Calculated properties

## wurtzite-derived Mg₂SbN₃, (010) slab
the study of adsorption in HSE06 (starting from r2SCAN+rVV10's structures) results
sulfur adsorption energy calculated with the HSE06 hybrid functional: -0.40 eV

## AcInGe (Cmcm)
r2SCAN meta-GGA results
E_form: -0.58 eV atom⁻¹